Calculated properties

r²SCAN run on ScTi₉N₉ (#2) finished: modulus of rigidity (G) = 171 GPa, Young's modulus of elasticity = 420 GPa
r²SCAN run on NbRh5 (Cmmm) finished: modulus of rigidity (G) = 147 GPa, Young's modulus of elasticity = 374 GPa
r²SCAN run on ZnIn₂SnP₄ (#82) finished: modulus of rigidity (G) = 39 GPa, Young's modulus of elasticity = 98 GPa
r²SCAN run on Fe2CoGe (F-43m) finished: modulus of rigidity (G) = 76 GPa, Young's modulus of elasticity = 201 GPa
r²SCAN run on Th₃B₂C₃ (#10) finished: modulus of rigidity (G) = 81 GPa, Young's modulus of elasticity = 200 GPa
r²SCAN run on SrCa4O5 (R-3m) finished: modulus of rigidity (G) = 76 GPa, Young's modulus of elasticity = 185 GPa
r²SCAN run on SrIr2 (Fd-3m) finished: modulus of rigidity (G) = 60 GPa, Young's modulus of elasticity = 161 GPa
r²SCAN run on Rb2LiMnH6 (P-3m1) finished: modulus of rigidity (G) = 11 GPa, Young's modulus of elasticity = 28 GPa
r²SCAN run on Ti₅Al₂C₃ (#166) finished: modulus of rigidity (G) = 132 GPa, Young's modulus of elasticity = 309 GPa
r²SCAN run on Cu₃Mn₃S₈ (#166) finished: modulus of rigidity (G) = 35 GPa, Young's modulus of elasticity = 91 GPa
r2SCAN+U+rVV10 run on Gd3CuO6 (R-3) finished: modulus of rigidity (G) = 44 GPa, Young's modulus of elasticity = 120 GPa
r2SCAN+rVV10 run on scheelite HfGeO₄ finished: modulus of rigidity (G) = 106 GPa, Young's modulus of elasticity = 278 GPa
r²SCAN run on Zr₂Co₅AlB₂ (#127) finished: modulus of rigidity (G) = 119 GPa, Young's modulus of elasticity = 299 GPa
r²SCAN run on Zr₂Rh₅Ga (#55) finished: modulus of rigidity (G) = 96 GPa, Young's modulus of elasticity = 251 GPa
r²SCAN run on Ni₄Ir₃ (#139) finished: modulus of rigidity (G) = 135 GPa, Young's modulus of elasticity = 345 GPa
r²SCAN run on Al4TiO8 (C2/m) finished: modulus of rigidity (G) = 104 GPa, Young's modulus of elasticity = 263 GPa
GGA-PBEsol run on ThSi (Pnma) finished: modulus of rigidity (G) = 41 GPa, Young's modulus of elasticity = 109 GPa
r²SCAN run on Y₂O₃ (#167) finished: modulus of rigidity (G) = 67 GPa, Young's modulus of elasticity = 174 GPa [experimental value: Y2O3 (Ia-3): shear modulus = 67 GPa, Young's modulus = 170 GPa (ceramic)]
r2SCAN+U run on Tb2NiMnO6 (P21/c) finished: modulus of rigidity (G) = 92 GPa, Young's modulus of elasticity = 239 GPa
r2SCAN+rVV10 run on O3-NaScO₂ (#166) finished: modulus of rigidity (G) = 82 GPa, Young's modulus of elasticity = 200 GPa
r2SCAN+rVV10 run on Ga2SeS (P-3m1) finished: modulus of rigidity (G) = 21 GPa, Young's modulus of elasticity = 53 GPa
r2SCAN+U run on SrCr10O15 (Cmce) finished: modulus of rigidity (G) = 85 GPa, Young's modulus of elasticity = 219 GPa
r²SCAN run on FeCoSi (Pnma) finished: modulus of rigidity (G) = 51 GPa, Young's modulus of elasticity = 141 GPa
r²SCAN run on BaY₂F₈ (#23) finished: modulus of rigidity (G) = 33 GPa, Young's modulus of elasticity = 88 GPa
r²SCAN run on YIn(PO4)2 (I-4m2) finished: modulus of rigidity (G) = 65 GPa, Young's modulus of elasticity = 171 GPa
r²SCAN run on BaCdOSe (#186) finished: modulus of rigidity (G) = 21 GPa, Young's modulus of elasticity = 56 GPa
r²SCAN run on quadruple perovskite CaCu₃Mn₄O₁₂ finished: modulus of rigidity (G) = 136 GPa, Young's modulus of elasticity = 341 GPa
r2SCAN+rVV10 run on SiAs₄Se₈ (#81) finished: modulus of rigidity (G) = 9 GPa, Young's modulus of elasticity = 22 GPa
r²SCAN run on HfMnGe (Pnma) finished: modulus of rigidity (G) = 88 GPa, Young's modulus of elasticity = 216 GPa
r2SCAN+rVV10 run on Na₄BaAs₂ (#166) finished: modulus of rigidity (G) = 20 GPa, Young's modulus of elasticity = 49 GPa
r²SCAN run on Mn2Co3Al (Cmmm) finished: modulus of rigidity (G) = 124 GPa, Young's modulus of elasticity = 308 GPa
r²SCAN run on Mg₂Ni₉O₁₃ (#8) finished: modulus of rigidity (G) = 74 GPa, Young's modulus of elasticity = 196 GPa